* the gas-phase silylation Cu(dmap)2 + Si2H6 → Cu(SiH3)(dmap) + SiH3OCH(CH2N(CH3)2)(CH3), dmap: 1-dimethylamino-2-propoxide: r²SCAN-D4//ωB97X-D3(BJ) (remark: not checked against measurements) activation enthalpy ΔH‡ at 298 K for the doublet pathway from isolated reactants 24.5 kJ mol⁻¹
* hydroxylated α-Al2O3(0001), with 15.3 bridging OH per nm², then modified (added HF: 0.7 per nm²), recoil ejection of F from the surface, kick along the outward normal to the F atom, which has 2 F-Al bonds to the surface and lies 3.22 Å below the highest atom, 1.37 nm² cell at 0 K: r²SCAN+rVV10 on r²SCAN geometries (remark: not checked against measurements) unrelaxed removal energy of neutral F (all atoms fixed) 7.83 eV
* amorphous indium gallium oxide with an atomic In:Ga ratio of 1:1, O atom (bonded to 2 In and 1 Ga at 1.83 to 2.15 Å), defect-free, melt-quenched sample 8: r2SCAN (remark: such values missed their lab check; a learned potential made the glass) ¹⁷O C_Q 4.15 MHz, EFG tensor asymmetry 0.43
* Ge-Ge bond cleavage in GeH2(GeH3)-GeH3 (a cluster model of germanium) by OH⁻ in aqueous solution, extra explicit H2O: 6, etchant: 1 mol/L, pathway: direct, no adduct: ωB97M-V/SMD//B3LYP-D4 (remark: this method missed its lab check; ωB97M-V's barriers for Ge and SiGe are far above those from measured etch rates) Gibbs free energy barrier at 25 °C (largest rise from the reactants or any preceding minimum) 108.7 kJ mol⁻¹, log10 k (Eyring, per bond, k in s⁻¹, 25 °C, 1 M etchant) -6.3, log_10 of the per-bond second-order Eyring rate constant (M⁻¹ s⁻¹) at 25 °C in the dilute limit -6.3
* a free-standing (001) film of 6 cation layers cut from polar orthorhombic (Pca21) ZrO2, polar axis c, 1×2 cell, with 2 × (OH⁻ added on the positive face and H⁺ added on the negative face), doped with 1 Ta for Zr and 1 N for O per 53 Å² cell, dopants in the outermost cation layer at the polarization's positive face: one-shot HSE06 on r²SCAN+rVV10 orbitals and geometries (remark: not checked against measurements; includes a lasting rearrangement of the host) solution energy for uptake of monoclinic TaON and release of monoclinic ZrO2 -0.638 eV per Ta
* interstitially incorporated Ni in amorphous AlN, net charge +1, mean of the cells: r2SCAN (remark: not checked against measurements; a learned potential made the glass; a lower path may be missing) energy barrier to migrate 10 Å from the most stable site 2.53 eV
* an N vacancy with added H near the interface of SiO2 on the polar faces of GaN, 1.3 Å into the GaN from interface 1, the Ga face, (0001), of GaN against SiO2: r2SCAN (remark: one site in one model; the passivant doesn't stay bonded at the defect; includes a wider rearrangement of the stack; not checked against measurements) energy required to remove the H atom to a free neutral atom at fixed defect charge -2 3.01 eV
* otherwise adsorbate-free GaAs(110) slab with an applied in-plane strain of −1.5%, reaction CH3* + H* → CH4(g) (recombinative desorption) at two bonded surface atoms (Ga-CH3 and As-H), slab model with a 1.31 nm² lateral cell: transition-state theory on rev-vdW-DF2//r²SCAN+rVV10 (remark: r2SCAN+rVV10 missed its lab check on barriers; a higher saddle may lie on the way) common logarithm of the reaction rate constant over the barrier (s⁻¹) at T = 400 °C 2.7, common logarithm of the reaction rate constant over the barrier (s⁻¹) at T = 550 °C 4.6, common logarithm of the reaction rate constant over the barrier (s⁻¹) at T = 700 °C 5.9
* β-Si3N4 in P63/m, Tc on Si's site, net spin 1 μB at charge +2 and 2 μB at charge +1: HSE06 (remark: such barriers missed their lab check, and real ones can be far lower) classical hole-capture energy barrier from the crossing of the configuration-coordinate curves, initial charge +1 0.08 eV, non-radiative hole-capture barrier by Marcus theory, starting from charge state +1 0.08 eV
* amorphous Ga2O3, O atom (bonded to 3 Ga; 3.44 Å from the defect) at an O vacancy holding two H (charge 0; as two H on metals; the missing O was bonded to 3 Ga; nearest metals Ga at 1.7 Å, Ga at 2.1 Å, Ga at 2.9 Å, Ga at 3.2 Å and Ga at 3.5 Å): LAK on r²SCAN geometries (remark: such values missed their lab check; a learned potential made the glass) ¹⁷O C_Q 5.63 MHz
* amorphous indium gallium oxide with an atomic In:Ga ratio of 2:1, Ga atom (neighbours O at 1.86, 1.86 and 1.88 Å; H at 1.56 Å; nearest metal Ga at 3.04 Å; 1.56 Å from the defect) at an O vacancy with one H 2.8 Å away (charge -1; as H on metal; the missing O was bonded to 2 In and 2 Ga; the metals nearest to the vacant site are In at 1.8 Å, Ga at 1.9 Å, In at 2.2 Å, Ga at 2.5 Å and Ga at 3.6 Å): LAK on r²SCAN geometries (remark: such values missed their lab check; a learned potential made the glass; metals trap two of the electrons, and in HSE06 such forms are almost never as stable as charge +1; includes a lasting rearrangement of the glass) ⁷¹Ga quadrupole coupling constant (C_Q) -10.5 MHz, EFG tensor asymmetry 0.79
* the aqueous oxidation of the Si-As bond of SiH2(OH)-AsH2 (a cluster model of arsenic-doped silicon) by H2O2 with HCl, 3 further explicit waters, etchant at 1 mol/L, its parts already together, multistep oxidation: ωB97M-V/SMD//B3LYP-D4 (remark: this method missed its lab check) ΔE‡_elec(gas) contribution to ΔG‡ (25 °C) 38.6 kJ mol⁻¹, continuum solvation contribution to the Gibbs energy of activation at 25 °C -0.9 kJ mol⁻¹, ΔZPVE term in ΔG‡ (25 °C) 1.6 kJ mol⁻¹, ΔH‡_thermal (25 °C, excl. ZPE) 0.6 kJ mol⁻¹, −TΔS‡ at 25 °C 49.2 kJ mol⁻¹